{"formula": "iron palladium", "sg": "Pm-3m, #221", "case": "under 1.5 GPa pressure", "observed": "FePd (P4/mmm) at ambient pressure: ordered moment 2.9 μB (for Fe, neutron diffraction)", "xc": "AM05", "remark": "not the ground state", "density of states within about 0.2 eV of the Fermi level [states/eV per atom]": 1.510, "mean Fermi velocity [10⁵ m/s]": 2.615, "spin polarisation near the Fermi level [%]": -87.18, "largest spin moment on one atom [μB]": 3.017}
{"formula": "ordered AlP0.5As0.5", "sg": "R3m, #160", "xc": "RPBE", "hole mass (harmonic mean over directions) [m_e]": 0.279, "shear modulus (Hill average) [GPa]": 42.88, "Young's modulus (Hill average) [GPa]": 107.0, "elastic constant C11 [GPa]": 135.4, "elastic constant C12 [GPa]": 42.59}